Formula  Symmetry  System  Method  Enthalpy of solution of Os [eV]  Heat of solution of osmium at its solubility limit [eV]  ΔV_rel(Os) [Å3]
rhombohedral Ti4MoC5  #166  Os in dilute solid solution  r2SCAN meta-GGA  1.41  1.41  -1.6